Simulation summary

SrAgIn2 in R-3m, (11-20)-oriented surface, 7.0 Å thick by PBEsol → D(E) averaged from about 0.2 eV below to about 0.2 eV above E_F 0.649 states/eV per atom
trirutile Ta2VO6, Ti at the Ta position, substituted fraction x = 1/8 by PBEsol (remark: not the ground state) → energy of substitution -1.4 eV